First-principles data

r2SCAN+rVV10 gives orthorhombic Ba<sub>2</sub>OI<sub>2</sub> (Ibam) a theoretical density of 5.10 g/cc, an energy relative to competing phases of -40 meV per atom and a cohesive energy of 4.55 eV/atom.
r2SCAN+rVV10 predicts that rhombohedral NaAsF<sub>6</sub> (R-3) has a theoretical density of 3.45 g/cc, an energy relative to competing phases of -187 meV per atom and a cohesive energy of 3.81 eV/atom.
r2SCAN gives hexagonal Mg-Pd-Al compound Mg<sub>6</sub>PdAl<sub>2</sub> (P-62m) a theoretical density of 2.91 g/cc, an energy relative to competing phases of 64 meV per atom, a cohesive energy of 2.58 eV/atom and a density of states at the Fermi energy of 0.34 per eV per atom.
r2SCAN+D4 predicts that cubic ScHO (F-43m) has a theoretical density of 3.54 g/cc and an energy relative to competing phases of 29 meV per atom.
r2SCAN+rVV10 gives Pb2InS2I (P3m1) a theoretical density of 6.58 g/cc, an energy relative to competing phases of 66 meV per atom and a cohesive energy of 3.32 eV/atom.
r2SCAN gives monoclinic KAsP<sub>2</sub>O<sub>8</sub> (C2/m) a theoretical density of 3.24 g/cc and a cohesive energy of 4.82 eV/atom.
r2SCAN+rVV10 predicts that TlSe-type TlInS<sub>2</sub> has a theoretical density of 6.29 g/cc, an energy relative to competing phases of 31 meV per atom and a cohesive energy of 3.47 eV/atom.
rev-vdW-DF2 gives rhombohedral Bi<sub>2</sub>SbTeI (R3m) a theoretical density of 7.22 g/cc and an energy relative to competing phases of 95 meV per atom.